Calculated properties

Chromium on the boron site in boron nitride (BN) (F-43m) (charge -2, spin 5/2, about Td symmetry, nucleus: B with 4 N at 1.48 to 1.59 Å, 2.58 Å from the atom with the most spin, mean of 12 alike) was studied in HSE06 hybrid DFT (remark: in a test radical the isotropic part was over 25% off the all-electron value), where its isotropic component of the boron-11 hyperfine interaction equals 2.21 MHz and its axial part b of the boron-11 hyperfine tensor (where A∥ = a + 2b) equals 1.12 MHz.